DFT results

amorphous Co67B24Si9 was studied in r²SCAN (remark: a learned potential made the glass), where its volumetric mass density equals 7.80 g/cc.